DFT results

With DFT (PBE), we obtain for TiRhAl (space group P3m1) (remark: doubtful: differences from other cells or methods may come from unequal k-meshes, smearings or other settings) an incompressibility of 135 GPa.
With MACE-MPA-0 (machine-learned potential), we obtain for Na2LaNdO4 (space group I-4m2) an incompressibility of 87 GPa.
Calculations on Au1 Cu1 Te4 V2 (space group #187) with PET-OMat-S (machine-learned potential) yield an incompressibility of 44 GPa.
With PET-OMat-S (machine-learned potential), we obtain for Sn2CGe (space group P3m1) an incompressibility of 62 GPa.
With MACE-MPA-0 (machine-learned potential), we obtain for As2 Au1 Ba1 In1 (space group #156) an incompressibility of 42 GPa.
With rigid-ion Morse (force field), we obtain for Sr3ZrSn2O9 (space group Cmmm) an incompressibility of 163 GPa.
Calculations on Mg1 Pd2 Ti1 (space group #123) with MACE-MPA-0 (machine-learned potential) yield an incompressibility of 84 GPa.
With PBE+D3, we obtain for Al2 Ga1 In2 Sb5 (space group #160) an incompressibility of 47 GPa.
With CHGNet 0.3.0 (machine-learned potential), we obtain for Mo1 O12 W3 (space group #8) an incompressibility of 143 GPa.
Calculations on Al1 Co2 Ga1 (space group #225) (cell parameters taken from Co2MnGa) with PET-OMat-S (machine-learned potential) yield an incompressibility of 192 GPa.
Calculations on Al4 N2 P1 Sb1 (space group #25) with DFT (PBEsol) yield an incompressibility of 110 GPa.
Calculations on Al4 N8 Sc3 Y1 (space group #166) with PET-MAD-S 1.6+D3(BJ) (machine-learned potential) yield an incompressibility of 214 GPa.
With DFT (PBEsol), we obtain for RuO2 (space group P42/mnm) an incompressibility of 285 GPa. When RuO2 (P42/mnm) is measured, the bulk modulus is 270 GPa (rutile, isothermal).
Calculations on Ge1 Si1 (space group #6) with DFT (PBE) yield an incompressibility of 74 GPa.
Calculations on Al1 As1 P1 Tl1 (space group #156) with PET-MAD-S 1.6+D3(BJ) (machine-learned potential) yield an incompressibility of 65 GPa.
With PET-OMat-S (machine-learned potential), we obtain for Al5 Ga1 P5 Sb1 (space group #8) an incompressibility of 73 GPa.